Calculated properties

## V2N (P-31m), dissolved Ag, rich limits set by the pure elements or spontaneous vacancies, ignoring other compounds
r2SCAN meta-GGA results
remark: not checked against measurements
equilibrium activation energy of diffusion as an interstitial, from its most stable site (V-rich): 4.25 eV
equilibrium activation energy of diffusion as an interstitial, from its most stable site (N-rich): 5.90 eV

## Ni2Si (Pnma), dissolved Na, rich limits set by the pure elements or spontaneous vacancies, ignoring other compounds
RPBE on r2SCAN geometries results
remark: not checked against measurements; the whole cell distorts, so it may depend on the cell's size; this route is in doubt
equilibrium activation energy of diffusion as an interstitial, from its most stable site (Ni-rich): 4.82 eV
equilibrium activation energy of diffusion as an interstitial, from its most stable site (Si-rich): 4.36 eV